{"compound": "gas-phase reaction GeH3Cl → GeH2Cl + H", "method": "a collision-limit estimate on ωB97M(2)//PBE0-D3(BJ)", "remark": "not checked against measurements", "log10 of the upper limit to the high-pressure-limit rate constant (s⁻¹) at 200 °C": -21.4, "log10 of the upper limit to the high-pressure-limit rate constant (s⁻¹) at 300 °C": -14.7, "log10 of the upper limit to the high-pressure-limit rate constant (s⁻¹) at 400 °C": -9.9}
{"compound": "gaseous HfEt(NMe2)", "system": "name: (dimethylamido)(ethyl)hafnium", "method": "ωB97M-V without VV10//ωB97X-D3(BJ)", "remark": "the spin-orbit correction may lower a closed shell slightly too much", "net dipole moment [D]": 1.40}
{"compound": "gas-phase oxidative addition Ru(PhEt) + Si2H6 → Ru(PhEt)(SiH3)2", "system": "PhEt: ethylbenzene", "method": "ωB97M-V//ωB97X-D3(BJ) (ωB97X-V for some structures)", "remark": "this method missed its lab check on transition metals' reaction enthalpies; a species has a lower, rearranged form; the bond is only partly broken in the product; a species is a high-lying triplet, not what would really form", "ΔrH(298 K) [kJ mol⁻¹]": -167.3, "ΔG of reaction at 100 °C and 1 bar [kJ mol⁻¹]": -105.6, "ΔG of reaction at 200 °C and 1 bar [kJ mol⁻¹]": -88.5, "ΔG of reaction at 300 °C and 1 bar [kJ mol⁻¹]": -71.4, "ΔG of reaction at 400 °C and 1 bar [kJ mol⁻¹]": -54.4}
{"compound": "rhombohedral lead hafnate (PbHfO3)", "space_group": "R3c", "method": "DFT-LDA", "remark": "not checked against measurements; the cell is polar, so this may be a frozen ferroelectric's response", "static dielectric constant κ (at 0 K)": 69}
{"compound": "gallium-doped wurtzite Al0.83Sc0.17N (33.3% of cation sites)", "system": "unstressed, one Al24Ga16Sc8N48 SQS, uniform polarity inversion across the flat-layer hexagonal state", "method": "r²SCAN+rVV10", "spontaneous polarization Ps (half the switched charge along c) [μC/cm²]": 125.8, "mean anion travel with respect to the cation sublattice [Å]": 1.187, "effective charge of an anion over its travel [e]": -2.98}
{"compound": "reactant-side complex (gas-phase ligand exchange, SiHCl3 + Al(C2H5)3 → SiHCl2CH2CH3 + Al(C2H5)2Cl)", "system": "spin multiplicity 1", "method": "ωB97X-D3(BJ)", "separation of the aluminum and chlorine atoms between which the reaction forms a bond [Å]": 2.70, "Mayer bond order of the Al–Cl bond formed in the reaction": 0.21}
{"compound": "La-doped HfO2/SiO2 on Si(001)", "system": "Si atom (bonded to 3 Si at 2.35 to 2.42 Å; 0.0 Å from the defect's centre; 0.4 Å into the Si from the Si/SiO2 interface at the channel's lower face) at a Si dangling bond (backed by three Si) (charge -1; 0.4 Å into the Si from the Si/SiO2 interface at the channel's lower face) in a stack", "method": "PBEsol ΔSCF on HSE06 geometries", "remark": "atoms' shifts narrowly missed their lab check; one small model of the interface; the frozen core made Si's shifts 12% too large in test molecules", "Si 2p binding energy shift with respect to the average in the interior of defect-free silicon [eV]": -1.31, "Si 2p binding energy shift due to initial-state effects, relative to the line averaged over the silicon interior before the defect is introduced [eV]": -1.19, "screening contribution to the Si 2p binding-energy shift with respect to the average inside the silicon without the defect [eV]": -0.12}
{"compound": "zinc-blende aluminum arsenide", "space_group": "F-43m", "system": "lanthanum on the aluminum site, charge state 0, 1×10²⁰ defects per cm³", "method": "PBEsol (partly with r²SCAN force constants) + T-matrix and Boltzmann transport", "remark": "the same calculation in r2SCAN missed its lab check; from a small supercell, whose images affect the defect strongly", "lattice contribution to the thermal conductivity at 200 K [W m⁻¹ K⁻¹]": 26.4, "lattice contribution to the thermal conductivity at 400 K [W m⁻¹ K⁻¹]": 17.6, "lattice contribution to the thermal conductivity at 600 K [W m⁻¹ K⁻¹]": 13.2}
{"compound": "amorphous In-Ga-Zn-O (In:Ga:Zn = 2:2:1)", "system": "O atom (bonded to 2 In and 1 Ga at 1.98 to 2.10 Å), quenched structure 2, no defects", "method": "r²SCAN with semicore states", "remark": "such values missed their lab check; a learned potential made the glass", "electric quadrupole coupling constant C_Q of the O-17 nucleus [MHz]": 5.70}
{"compound": "a free-standing (011) film of 8 cation layers cut from monoclinic (P21/c) ZrO2", "system": "with 3 HF taken up on each face per 38 Å² cell", "method": "r²SCAN+rVV10", "remark": "not checked against measurements", "effective coordination number (ECN) in cation layer 1 from the surface, top and bottom averaged": 6.4, "effective coordination number (ECN) in cation layer 2 from the surface, top and bottom averaged": 6.5, "effective coordination number (ECN) in cation layer 3 from the surface, top and bottom averaged": 6.6, "effective coordination number (ECN) in cation layer 4 from the surface, top and bottom averaged": 6.6}
{"compound": "Al(C2H5)Cl* dissociation into AlCl* and C2H5* on the Al/Ni-terminated NiAl(110) surface", "method": "harmonic transition-state theory on rev-vdW-DF2", "remark": "this method missed its lab check on barriers", "log₁₀ of the forward rate constant kf (s⁻¹) at 200 °C": 4.8, "log₁₀ of the forward rate constant kf (s⁻¹) at 300 °C": 6.1, "log₁₀ of the forward rate constant kf (s⁻¹) at 400 °C": 7.0, "log10 of the reverse reaction rate per site in s⁻¹ at unit coverages and 300 °C": 11.0}
{"compound": "YPd", "space_group": "Cmcm", "method": "HSE", "remark": "not checked against measurements", "a-axis ρ₀λ figure of merit in the constant-mean-free-path approximation [×10⁻¹⁶ Ω m²]": 12.8, "b-axis ρ₀λ figure of merit in the constant-mean-free-path approximation [×10⁻¹⁶ Ω m²]": 23.0, "product of bulk resistivity and electron mean free path for current along c, with constant mean free path [×10⁻¹⁶ Ω m²]": 8.66, "direction-averaged ρ₀λ product (constant mean free path approximation) [×10⁻¹⁶ Ω m²]": 12.6}
{"compound": "single gas-phase pair of neutral Se and Re atoms", "system": "lowest state found, E(AB) − E(A) − E(B)", "method": "scalar-relativistic CCSD(T)", "remark": "not checked against measurements; lacks spin-orbit coupling, which matters here", "V(r = 1 Å) [eV]": 201.4, "V(r = 1.1 Å) [eV]": 127.9, "V(r = 1.2 Å) [eV]": 81.61, "V(r = 1.3 Å) [eV]": 51.76, "V(r = 1.4 Å) [eV]": 31.75, "V(r = 1.5 Å) [eV]": 18.78}
{"compound": "wurtzite GaN", "space_group": "P63mc", "system": "vacancy of Ga next to interstitial F, charge +1, spin 3/2, about C3v symmetry, nucleus: N with 3 Ga at 1.92 to 1.93 Å, with the most spin, mean of 3 alike", "method": "PBEsol on HSE06 geometries", "remark": "a state with opposed spins is lower; the ground state is unsure", "isotropic part of the nitrogen-14 hyperfine tensor [MHz]": 8.47, "nitrogen-14 anisotropic hyperfine parameter (A∥ − a)/2 [MHz]": 11.5, "quadrupolar coupling constant CQ for nitrogen-14 [MHz]": 3.37, "integrated spin magnetization in the atom's Voronoi volume [electrons]": 0.753}
{"compound": "orthorhombic platinum silicide (PtSi)", "space_group": "Pnma", "system": "(101) slab, outer planes as cut: Si/Pt2/Pt/Pt at depths of 0.0/0.2/1.7/1.8 Å, axes: 5.7 × 3.6 × 6.0 Å", "method": "optB88-vdW//rev-vdW-DF2", "remark": "not checked against measurements", "electron work function [eV]": 5.0, "measured": "PtSi (Pnma): work function = 5.4 eV (approximate mid-value of reported values)"}
{"compound": "4H-SiC", "space_group": "P63mc", "system": "S on Si's site, on the quasi-cubic site of Si, net spin 1 μB at charge +1 and 0 μB at charge 0", "method": "HSE", "remark": "the same atoms are lower as another defect; such values missed their lab check", "E(q = +1, Req of q = 0) − E(q = +1, Req of q = +1) [eV]": 0.44, "Huang–Rhys factor on the q = +1 potential energy surface, starting from the q = 0 structure": 6.8, "effective phonon energy ħΩ in charge state +1, along the +1/0 configuration coordinate [meV]": 58, "E(q = 0, Req of q = +1) − E(q = 0, Req of q = 0) [eV]": 0.43, "Huang–Rhys factor on the q = 0 potential energy surface, starting from the q = +1 structure": 6.4, "effective phonon energy ħΩ in charge state 0, along the +1/0 configuration coordinate [meV]": 59}
{"compound": "clean Si(001)-(2×1) surface", "system": "reaction PH3(g) → PH2* + H* (dissociative adsorption; PH2 goes to the Si atom and H to the Sb atom) at the two atoms of one dimer (bare Si and bare Sb), 2.36 nm² surface cell", "method": "r²SCAN+rVV10", "remark": "this method missed its lab check on barriers; the adsorbed state is at another site", "surface reaction barrier from the adsorbed reactant, E_act [eV]": 1.45}
{"compound": "silicon-rich hydrogenated amorphous silicon nitride (SiN:H) with 13% H (modelled as Si52N56H16)", "system": "reaction Si-N + H2 → Si-H + H-N of one molecule with one Si-N bond, at one 1.71 Å bond picked as typical, with the attacked Si bonded to 4 N, and the leaving N to 3 Si at angles of 105° and 117° to the bond", "method": "rev-vdW-DF2 on r²SCAN+rVV10 geometries", "remark": "the same calculation in r2SCAN+rVV10 missed its lab check on reaction energies; the glass is a bond-switching model; the attacked bond doesn't fully break", "ΔE_rxn (vs. free molecule + empty glass, negative = favourable) [eV]": 1.09}
{"compound": "defect-free O site near the all-amorphous interface of Al2O3 on InGaZn4O7", "system": "1.3 Å into the amorphous Al2O3 from interface 2, total charge +1, reaction: O-H → H on another O, sought towards the channel's middle", "method": "HISS", "remark": "one path at one site in one model; the reactants have a lower arrangement; the products have a lower arrangement; not checked against measurements", "total-energy change from initial to final state [eV]": -0.11}
{"compound": "monoclinic HfO2", "space_group": "P21/c", "system": "Al on Hf's site, charge 0, spin 1/2, about C1 symmetry, nucleus: Al with 6 O at 1.85 to 2.10 Å, part of the defect, 2.1 Å from the atom with the most spin", "method": "HSE", "remark": "a lower, rearranged state exists; the isotropic part lacks core polarization", "principal ²⁷Al hyperfine coupling of smallest magnitude [MHz]": -13.3, "²⁷Al principal hyperfine constant Aii (middle in magnitude) [MHz]": -15.8, "largest-magnitude principal component of A(²⁷Al) [MHz]": -15.9}
{"compound": "Rh(111) (clean surface)", "system": "S atom (in C4H9S; bonded to C, and to 3 Rh of the surface) of reacted BuSH (split into C4H9S (on Rh) and H (on Rh)), coverage = 1.01/nm2", "method": "PBEsol ΔSCF on r²SCAN+rVV10 geometries", "remark": "not checked against measurements; other products may be lower", "core-level S 2p3/2 binding-energy shift (relative to S bonded to H and C in gaseous BuSH, after adding the adsorbate-free surface's work function) [eV]": -0.84}
{"compound": "amorphous In-Ga-Zn-O (In:Ga:Zn = 4:1:1)", "system": "O atom (bonded to 4 In; 3.40 Å from the defect) at interstitial H (charge +1; as a hydroxyl; nearest metals Ga at 2.5 Å, In at 2.5 Å, In at 2.5 Å, Zn at 2.7 Å and In at 3.3 Å)", "method": "r²SCAN", "remark": "such values missed their lab check; a learned potential made the glass; the sign means little, as η is near 1", "electric quadrupole coupling constant C_Q of the O-17 nucleus [MHz]": -2.28, "η (EFG)": 0.95}
{"compound": "interstitial H in amorphous Ga-Zn oxide (Ga:Zn = 1:2)", "system": "mean over sites", "method": "HSE06 (relaxed in HSE06)", "remark": "a learned potential made the glass; not checked against measurements; the RPA puts such levels lower in energy", "Ec − E(+1/-1) (q = -1: hydride only) [eV]": -0.42}
{"compound": "decomposition of CH3NH2* into CH3NH* and H* over Ni/Si-terminated NiSi(010) (lattice constants ordered b < a < c)", "method": "rev-vdW-DF2", "remark": "not checked against measurements", "ΔE_rxn (species adsorbed separately) [eV]": -0.27}